When the SiCl2I + Br⁻ channel of DEA to gaseous SiCl2BrI is calculated with CCSD(T)//ωB97X-D3(BJ) (remark: not checked against measurements), the 0 K thermochemical limit for the reaction is 0.52 eV.